Simulation summary

rSCAN predicts that Ag5 Br1 I4 in I4/mmm (remark: doubtful: it includes the strain energy of another functional's geometry) has an E_form of -0.40 eV atom⁻¹.

HSE06 gives Mg2 S3 Se3 Zn4 in P2/m a calculated minimum direct band gap of 1.096 eV.